YbPtSb (space group F-43m) | r2SCAN (remark: doubtful) | transverse speed of sound in a polycrystal 1.820 km/s | elastic Debye temperature 211.5 K
W₆SnPb (space group Pm3̄), SL with (m, n) = (1, 1) | AM05 | transverse speed of sound in a polycrystal 2.461 km/s | elastic Debye temperature 322.0 K
NiPtGe4 (space group P2/m), 1 + 1 superlattice | PBEsol | transverse speed of sound in a polycrystal 2.489 km/s | elastic Debye temperature 327.0 K
MgIrRuCoC (space group Pmmm), SL with (m, n) = (1, 1) | PBEsol | transverse speed of sound in a polycrystal 3.641 km/s | elastic Debye temperature 524.0 K
Ir₂SnGe (space group P6̄m2), SL with (m, n) = (1, 1) | SOGGA | transverse speed of sound in a polycrystal 2.056 km/s | elastic Debye temperature 265.7 K
CsKBa₂Sb₂ (space group P3̄m1), SL with (m, n) = (1, 1) | vdW-DF-C09 | transverse speed of sound in a polycrystal 1.855 km/s | elastic Debye temperature 181.1 K
SrMgPH (space group P-6m2) | PBEsol | transverse speed of sound in a polycrystal 3.279 km/s | elastic Debye temperature 413.1 K
Sr2SiGeO6 (space group P4/mmm), 1 + 1 superlattice | PBEsol | transverse speed of sound in a polycrystal 4.883 km/s | elastic Debye temperature 736.4 K
Ni₂MnFe (space group P4/mmm), SL with (m, n) = (1, 1) | PBEsol (remark: not the ground state) | transverse speed of sound in a polycrystal 3.526 km/s | elastic Debye temperature 530.4 K
Mg₂Cd₂CoCu₃ (space group P4/mmm), SL with (m, n) = (2, 2) | LDA (remark: doubtful) | transverse speed of sound in a polycrystal 2.134 km/s | elastic Debye temperature 295.2 K
CsRbMgCdSb₂ (space group Pmm2), SL with (m, n) = (1, 1) | HSE06 | transverse speed of sound in a polycrystal 1.605 km/s | elastic Debye temperature 160.5 K
LiBS₂ (lithium metathioborate) (space group I4̄2d) | LDA | transverse speed of sound in a polycrystal 3.975 km/s | elastic Debye temperature 546.8 K
K₂Al₂SeS₃ (space group Cm) | PBEsol | transverse speed of sound in a polycrystal 3.353 km/s | elastic Debye temperature 401.8 K
ZrSnSe₂S₂ (space group C2), SL with (m, n) = (1, 1) | PBEsol | transverse speed of sound in a polycrystal 1.199 km/s | elastic Debye temperature 129.2 K
RuWO₄ (space group Cmmm), SL with (m, n) = (1, 1) | PBEsol | transverse speed of sound in a polycrystal 3.563 km/s | elastic Debye temperature 538.2 K
InAl₂GaAs₂Sb₂ (space group P1) | PET-OMat-S (machine-learned potential) | transverse speed of sound in a polycrystal 2.521 km/s | elastic Debye temperature 274.3 K